* InGaZnO4 (amorphous), O atom (bonded to 2 Ga and 2 Zn; to 2 Ga and 1 Zn without the defect; 3.40 Å from the defect) at interstitial H (charge +1; as a hydroxyl; nearest metals Zn at 2.5 Å, In at 2.6 Å, Ga at 3.0 Å, In at 3.0 Å and In at 3.2 Å): r2SCAN meta-GGA (remark: such values missed their lab check; a learned potential made the glass; includes a lasting rearrangement of the glass; the sign means little, as η is near 1) ¹⁷O NMR quadrupolar coupling parameter C_Q -2.45 MHz, electric field gradient asymmetry parameter 0.99